Q: What does r2SCAN+U give for TlNiRu2O8 (space group C2/m)?
A: The magnetisation μ$_{0M}$ is 0.063 T and the spin polarisation at the Fermi level is 100 %.